Computed values

compound  symmetry  method  result
ZrCuGeP  P4/nmm  r2SCAN meta-GGA  states at the Fermi level per eV per atom of its element (Zr 4d) 0.23; states at the Fermi level per eV per atom of its element (Cu 3d) 0.029; states at the Fermi level per eV per atom of its element (Ge 4s) 0.019; states at the Fermi level per eV per atom of its element (Ge 4p) 0.076; states at the Fermi level per eV per atom of its element (P 3p) 0.065
Gd$_2$Ru$_3$Ge$_5$  #72  r2SCAN meta-GGA  states at the Fermi level per eV per atom of its element (Gd 5d) 0.12; states at the Fermi level per eV per atom of its element (Gd 4f) 0.012; states at the Fermi level per eV per atom of its element (Ru 4d) 0.20; states at the Fermi level per eV per atom of its element (Ge 4s) 0.009; states at the Fermi level per eV per atom of its element (Ge 4p) 0.081
MgPd$_3$Zn$_3$  #166  r2SCAN meta-GGA  states at the Fermi level per eV per atom of its element (Pd 4d) 0.18; states at the Fermi level per eV per atom of its element (Zn 3d) 0.006
Pt3Zn7  C2/m  r2SCAN meta-GGA  states at the Fermi level per eV per atom of its element (Pt 5d) 0.22; states at the Fermi level per eV per atom of its element (Zn 3d) 0.008
Ba$_5$RhAu$_2$  #15  r2SCAN meta-GGA  states at the Fermi level per eV per atom of its element (Ba 5d) 0.74; states at the Fermi level per eV per atom of its element (Rh 4d) 0.15; states at the Fermi level per eV per atom of its element (Au 5d) 0.029
ScRuSn$_4$  #140  r2SCAN meta-GGA  states at the Fermi level per eV per atom of its element (Sc 3d) 0.82; states at the Fermi level per eV per atom of its element (Ru 4d) 0.79; states at the Fermi level per eV per atom of its element (Sn 5s) 0.059; states at the Fermi level per eV per atom of its element (Sn 5p) 0.22
CaLa$_3$Ni$_{14}$  #160  r2SCAN meta-GGA  states at the Fermi level per eV per atom of its element (Ca 3d) 0.16; states at the Fermi level per eV per atom of its element (La 5d) 0.32; states at the Fermi level per eV per atom of its element (La 4f) 0.045; states at the Fermi level per eV per atom of its element (Ni 3d) 0.70
K$_6$ZnF$_{12}$  #148  r2SCAN meta-GGA  states at the Fermi level per eV per atom of its element (Zn 3d) 2.65; states at the Fermi level per eV per atom of its element (F 2p) 0.66
La3Pd  Cmcm  r2SCAN meta-GGA  states at the Fermi level per eV per atom of its element (La 5d) 1.29; states at the Fermi level per eV per atom of its element (La 4f) 0.12; states at the Fermi level per eV per atom of its element (Pd 4d) 0.15
La$_2$Mg$_3$Zn$_3$Ge$_3$  #189  r2SCAN meta-GGA  states at the Fermi level per eV per atom of its element (La 5d) 0.18; states at the Fermi level per eV per atom of its element (La 4f) 0.020; states at the Fermi level per eV per atom of its element (Zn 3d) 0.002; states at the Fermi level per eV per atom of its element (Ge 4s) 0.004; states at the Fermi level per eV per atom of its element (Ge 4p) 0.040
U$_3$Ni$_4$Si$_4$  #71  r2SCAN meta-GGA  states at the Fermi level per eV per atom of its element (U 6d) 0.47; states at the Fermi level per eV per atom of its element (U 5f) 2.06; states at the Fermi level per eV per atom of its element (Ni 3d) 0.45; states at the Fermi level per eV per atom of its element (Si 3p) 0.26
Ca$_3$MnAl$_3$Si$_2$  #189  r2SCAN meta-GGA  states at the Fermi level per eV per atom of its element (Ca 3d) 0.18; states at the Fermi level per eV per atom of its element (Mn 3d) 0.61; states at the Fermi level per eV per atom of its element (Al 3p) 0.17; states at the Fermi level per eV per atom of its element (Si 3p) 0.32
Y$_2$CBi  #166  r2SCAN meta-GGA  states at the Fermi level per eV per atom of its element (Y 4d) 0.37; states at the Fermi level per eV per atom of its element (C 2p) 0.015; states at the Fermi level per eV per atom of its element (Bi 6s) 0.009; states at the Fermi level per eV per atom of its element (Bi 6p) 0.32
Hf$_2$PdZn$_{16}$  #160  r2SCAN meta-GGA  states at the Fermi level per eV per atom of its element (Hf 5d) 1.03; states at the Fermi level per eV per atom of its element (Pd 4d) 0.16; states at the Fermi level per eV per atom of its element (Zn 3d) 0.008
Ba$_3$Te$_2$Br  #12  r²SCAN+rVV10  states at the Fermi level per eV per atom of its element (Ba 5d) 0.63; states at the Fermi level per eV per atom of its element (Te 5s) 0.001; states at the Fermi level per eV per atom of its element (Te 5p) 0.035; states at the Fermi level per eV per atom of its element (Br 4p) 0.027
La$_2$PtSi$_2$  #12  r2SCAN meta-GGA  states at the Fermi level per eV per atom of its element (La 5d) 0.85; states at the Fermi level per eV per atom of its element (La 4f) 0.086; states at the Fermi level per eV per atom of its element (Pt 5d) 0.24; states at the Fermi level per eV per atom of its element (Si 3p) 0.28
Ag$_4$In$_3$Sn$_2$  #12  r2SCAN meta-GGA  states at the Fermi level per eV per atom of its element (Ag 4d) 0.062; states at the Fermi level per eV per atom of its element (In 5s) 0.14; states at the Fermi level per eV per atom of its element (In 5p) 0.34; states at the Fermi level per eV per atom of its element (Sn 5s) 0.095; states at the Fermi level per eV per atom of its element (Sn 5p) 0.48
Ba$_{12}$IrAg$_6$  #148  r2SCAN meta-GGA  states at the Fermi level per eV per atom of its element (Ba 5d) 0.75; states at the Fermi level per eV per atom of its element (Ir 5d) 0.073; states at the Fermi level per eV per atom of its element (Ag 4d) 0.016
Ba$_2$Mg$_6$Sn$_3$  #189  r2SCAN meta-GGA  states at the Fermi level per eV per atom of its element (Ba 5d) 0.64; states at the Fermi level per eV per atom of its element (Sn 5s) 0.011; states at the Fermi level per eV per atom of its element (Sn 5p) 0.33
Fe6Ni5Ir  Cmmm  r2SCAN meta-GGA  states at the Fermi level per eV per atom of its element (Fe 3d) 0.75; states at the Fermi level per eV per atom of its element (Ni 3d) 0.45; states at the Fermi level per eV per atom of its element (Ir 5d) 0.52
V$_3$Ni$_{12}$Al  #187  r2SCAN meta-GGA  states at the Fermi level per eV per atom of its element (V 3d) 1.15; states at the Fermi level per eV per atom of its element (Ni 3d) 0.34; states at the Fermi level per eV per atom of its element (Al 3p) 0.24
Sc$_5$Mg  #123  r2SCAN meta-GGA  states at the Fermi level per eV per atom of its element (Sc 3d) 0.60
NbFe$_2$Pt$_3$  #123  r2SCAN meta-GGA  states at the Fermi level per eV per atom of its element (Nb 4d) 0.57; states at the Fermi level per eV per atom of its element (Fe 3d) 0.64; states at the Fermi level per eV per atom of its element (Pt 5d) 0.19
NbNi$_6$Ga  #187  r2SCAN meta-GGA  states at the Fermi level per eV per atom of its element (Nb 4d) 0.63; states at the Fermi level per eV per atom of its element (Ni 3d) 0.37; states at the Fermi level per eV per atom of its element (Ga 4s) 0.016; states at the Fermi level per eV per atom of its element (Ga 4p) 0.23